{"formula": "Si8Ge3C3Sn2", "sg": "Pm", "xc": "SCAN+rVV10", "remark": "doubtful: it includes the strain energy of another functional's geometry", "energy of mixing from Si4C3Sn and Si4Ge3Sn in the R3m structure [meV/atom]": 166.3}